Computed values

Within PBEsol on HSE06 geometries, interstitial H in α-Al2O3 [R-3c] (charge 0, spin 1/2, about S6 symmetry, nucleus: H with 2 Al at 1.93 Å and 6 O at 2.03 Å, part of the defect and with the most spin) (remark: this charge is never the stable one) is found to have an isotropic ¹H HFCC a_iso of 1278 MHz, a T(¹H) (A∥ = A_iso + 2T) of 8.18 MHz and a net spin within the atom's Voronoi cell of 0.611 electrons.
Within HSE06, a vacancy–H defect pair (V(Si)–H(i)) in 4H-SiC [No. 186] (4H polytype, charge 0, spin 3/2, on the hexagonal site of Si, about C3v symmetry, nucleus: H with 1 C at 1.11 Å, part of the defect, 2.54 Å from the atom with the most spin) (remark: a state with opposed spins is lower; not HSE06's ground state) is found to have an isotropic ¹H HFCC a_iso of 3.19 MHz, a T(¹H) (A∥ = A_iso + 2T) of 2.72 MHz, a net spin within the atom's Voronoi cell of 0.097 electrons, an atomic s spin population ρs (PAW sphere) of 0.003 electrons and a site-projected net spin of p character (PAW sphere) of 0.004 electrons.
Within r²SCAN on HSE06 geometries, a Ge–H defect pair (Ge(Si)–H(i)) in quartz (SiO2) [No. 154] (charge 0, spin 1/2, about C1 symmetry, nucleus: H with 1 O at 0.97 Å, part of the defect, 2.79 Å from the atom with the most spin) (remark: this charge is never the stable one) is found to have an isotropic ¹H HFCC a_iso of 0.17 MHz, a T(¹H) (A∥ = A_iso + 2T) of 1.62 MHz and a net spin within the atom's Voronoi cell of 0.003 electrons.
A Fe–H defect pair (Fe(Ga)–H(i)) in hexagonal GaN (charge +1, spin 5/2, about C3v symmetry, nucleus: H with 1 N at 1.01 Å and 1 Fe at 2.04 Å, part of the defect, 2.04 Å from the atom with the most spin) was studied in r²SCAN on HSE06 geometries, where its isotropic ¹H HFCC a_iso equals -2.22 MHz, its T(¹H) (A∥ = A_iso + 2T) equals 8.69 MHz and its net spin within the atom's Voronoi cell equals 0.040 electrons.
Within r²SCAN on HSE06 geometries, interstitial H next to interstitial H in HfO2 [Pca21] (charge +1, spin 1/2, about C1 symmetry, nucleus: H with 1 O at 0.97 Å and 2 Hf at 2.44 to 2.45 Å, part of the defect, 2.9 Å from the atom with the most spin) (remark: this charge is never the stable one; the electron may be partly the host's own) is found to have an isotropic ¹H HFCC a_iso of -0.14 MHz, a T(¹H) (A∥ = A_iso + 2T) of 1.97 MHz and a net spin within the atom's Voronoi cell of 0.002 electrons.